Calculated properties

- polar Pca2₁ ZrO2 containing Sc on 6.25% of cation sites together with compensating O-site vacancies on 1.56% of O sites, -3% biaxially strained (001) film, disorder represented by a single Zr30Sc2O63 SQS, concerted polarization flip along the tetragonal pathway: r2SCAN+rVV10 transition-state cell volume normalised by the number of cation sites 32.49 Å^3, theoretical VBM–CBM gap (at the transition state) 4.22 eV
- indium and tantalum co-doped tetragonal-phase HfO2 (P42/nmc), at 12.5% and 12.5% of cation sites, respectively, fully relaxed Hf24In4Ta4O64 supercell, one special quasi-random structure: r2SCAN+rVV10 (remark: the tetragonal cell is distorted, and is tetragonal only on average) cell volume divided by the number of cation sites 33.44 Å^3
- Hf0.5Zr0.5O2:(Gd,Ta) in the polar Pca2₁ phase, on 12.5% and 12.5% of cation sites respectively, mechanically free, single SQS configuration Hf12Zr12Gd4Ta4O64, uniform polarization flip, spacer layers turn polar and polar layers turn into spacers: r2SCAN+rVV10 (remark: another path to the same state is lower; 4f levels left out) transition-state cell volume normalised by the number of cation sites 36.25 Å^3, theoretical VBM–CBM gap (at the transition state) 4.58 eV
- lutetium-doped wurtzite AlN (8.33% of cation sites), (0001) epitaxial film, biaxial strain of +2%, alloy modelled by one Al44Lu4N48 SQS, spatially uniform P reversal passing through hexagonal BN-like layers: r2SCAN+rVV10 transition-state cell volume normalised by the number of cation sites 19.62 Å^3, ratio of lattice constants c/a at the transition state 1.358, theoretical VBM–CBM gap (at the transition state) 3.35 eV
- tetragonal P42/nmc phase of ZrO2 with Al (6.25% of cation sites) and Y (6.25% of cation sites), charge-balanced by vacancies on 3.12% of the O sublattice, fully relaxed Zr28Al2Y2O62 supercell, one special quasi-random structure: r2SCAN+rVV10 cell volume divided by the number of cation sites 33.31 Å^3
- polar orthorhombic (Pca21) ZrO2 with Ce on 12.5% of the cation sites, stress-free, one quasi-random Zr28Ce4O64 cell, uniform polarization reversal with the polar and spacer layers swapping roles: r2SCAN+rVV10 transition-state cell volume normalised by the number of cation sites 34.86 Å^3, theoretical VBM–CBM gap (at the transition state) 2.47 eV
- tetragonal (P42/nmc) Hf0.5Zr0.5O2 with Mn on 3.12% of the cation sites and compensating vacancies on 1.56% of the O sites, stress-free, one quasi-random Zr16Hf15MnO63 cell: r2SCAN+rVV10 cell volume divided by the number of cation sites 33.23 Å^3, net spin magnetic moment of the simulation cell, parallel initial spins 5 μ_B
- polar Pca2₁ Hf0.5Zr0.5O2 containing Sc on 6.25% of cation sites together with compensating O-site vacancies on 1.56% of O sites, -1% biaxially strained (001) film, disorder represented by a single Hf15Zr15Sc2O63 SQS, concerted polarization flip along the tetragonal pathway: r2SCAN+rVV10 transition-state cell volume normalised by the number of cation sites 33.03 Å^3, theoretical VBM–CBM gap (at the transition state) 4.36 eV
- B1-phase AlN with Zn occupying 8.33% and Zr occupying 8.33% of cation sites, fully relaxed Al40Zn4Zr4N48 supercell, one special quasi-random structure: r2SCAN+rVV10 cell volume divided by the number of cation sites 17.57 Å^3
- Pca2₁ HfO2, epitaxial constraint: polar phase (111), biaxial strain -3%, orientation chosen by lowest energy for this phase: r2SCAN+rVV10 cell volume divided by the number of cation sites 31.95 Å^3, σ_in-plane, mean (+ tensile, − compressive) -14.3 GPa
- Cr-doped layered hexagonal AlN (33.3% of cation sites, layers held flat), fully relaxed Al32Cr16N48 supercell, one special quasi-random structure: r2SCAN+rVV10 (remark: an electronic state is unsure) cell volume divided by the number of cation sites 20.04 Å^3, unit-cell c/a ratio 1.231, net spin magnetic moment of the simulation cell, parallel initial spins 48 μ_B
- Ca/Ti co-doped zinc-blende AlN (25% Ca and 25% Ti, as fractions of cation sites), fully relaxed Al24Ca12Ti12N48 supercell, one special quasi-random structure: r2SCAN+rVV10 cell volume divided by the number of cation sites 24.83 Å^3
- polar Pca2₁ Hf0.5Zr0.5O2 containing Sc on 12.5% of cation sites together with compensating O-site vacancies on 3.12% of O sites, (111) film, ε_xx = ε_yy = -2%, single SQS cell (Hf14Zr14Sc4O62): r2SCAN+rVV10 (remark: the polar phase is strongly distorted) cell volume divided by the number of cation sites 32.81 Å^3, mean polar off-site displacement of the anion sublattice from fluorite 0.192 Å, σ_in-plane, mean (+ tensile, − compressive) -5.8 GPa
- polar Pca2₁ ZrO2 containing Gd on 6.25% of cation sites together with compensating O-site vacancies on 1.56% of O sites, coherent with the (001) plane of the polar phase at -2% biaxial strain, in its own most stable orientation, one SQS supercell (Zr30Gd2O63): r2SCAN+rVV10 cell volume divided by the number of cation sites 34.21 Å^3, σ_in-plane, mean (+ tensile, − compressive) -1.9 GPa
- charge-compensated W-doped polar orthorhombic HfO2 (Pca2_1) with W on 6.25% and vacancies on 3.12% of the cation sites, zero stress, single Hf29W2O64 SQS, homogeneous polarization switching via the tetragonal phase: r2SCAN+rVV10 (remark: the tetragonal structure is distorted) transition-state cell volume normalised by the number of cation sites 33.16 Å^3, theoretical VBM–CBM gap (at the transition state) 3.05 eV
- 6.25 cat% La-doped polar orthorhombic HfO2 (Pca21) with charge-compensating vacancies on 1.56% of the oxygen sites and dopants sequentially filling neighboring cation layers perpendicular to the c axis, free of stress, Hf30La2O63 per cell, easiest unconstrained route found for 180° polarization switching in 32 formula units: r2SCAN+rVV10 transition-state cell volume normalised by the number of cation sites 34.03 Å^3, theoretical VBM–CBM gap (at the transition state) 3.83 eV
- B1-phase GaN with In occupying 50% of cation sites, fully relaxed Ga24In24N48 supercell, one special quasi-random structure: r2SCAN+rVV10 cell volume divided by the number of cation sites 22.55 Å^3
- erbium-doped wurtzite GaN (33.3% of cation sites), fully relaxed, one Ga32Er16N48 SQS, uniform switching through the layered hexagonal (P6_3/mmc) structure: r2SCAN+rVV10 (remark: 4f levels left out) transition-state cell volume normalised by the number of cation sites 25.63 Å^3, ratio of lattice constants c/a at the transition state 1.352, theoretical VBM–CBM gap (at the transition state) 1.48 eV
- erbium-doped wurtzite AlN (33.3% of cation sites), fully relaxed Al32Er16N48 supercell, one special quasi-random structure: r2SCAN+rVV10 cell volume divided by the number of cation sites 24.78 Å^3, unit-cell c/a ratio 1.546, mean dimensionless internal parameter, u 0.3922
- B1-phase Al0.83Sc0.17N with Y occupying 16.7% of cation sites, fully relaxed Al32Sc8Y8N48 supercell, one special quasi-random structure: r2SCAN+rVV10 cell volume divided by the number of cation sites 19.98 Å^3
- polar orthorhombic (Pca21) HfO2 with Ce on 12.5% of the cation sites, (111) film at +2% biaxial strain, one quasi-random Hf28Ce4O64 cell: r2SCAN+rVV10 cell volume divided by the number of cation sites 34.95 Å^3, mean polar off-site displacement of the anion sublattice from fluorite 0.248 Å, σ_in-plane, mean (+ tensile, − compressive) 6.7 GPa
- Pca2₁ Hf0.5Zr0.5O2, (111) layer under equibiaxial strain of -1%, one Hf16Zr16O64 special quasi-random cell, domain-wall-free switching through Pbcm with oxygen displaced across the cation layers: r2SCAN+rVV10 transition-state cell volume normalised by the number of cation sites 32.51 Å^3, theoretical VBM–CBM gap (at the transition state) 4.69 eV
- wz-ZnO with Ti and compensating vacancies on 2.08% and 2.08% of the cation lattice sites, respectively, fully relaxed, one Zn46TiO48 SQS, uniform switching through the layered hexagonal (P6_3/mmc) structure: r2SCAN+rVV10 transition-state cell volume normalised by the number of cation sites 22.42 Å^3, ratio of lattice constants c/a at the transition state 1.302, theoretical VBM–CBM gap (at the transition state) 1.25 eV
- polar Pca2₁ Hf0.5Zr0.5O2 containing Mg on 3.12% of cation sites together with compensating O-site vacancies on 1.56% of O sites, (111) layer under equibiaxial strain of +3%, one Zr16Hf15MgO63 special quasi-random cell, domain-wall-free switching through Pbcm with oxygen displaced across the cation layers: r2SCAN+rVV10 transition-state cell volume normalised by the number of cation sites 34.14 Å^3, theoretical VBM–CBM gap (at the transition state) 4.00 eV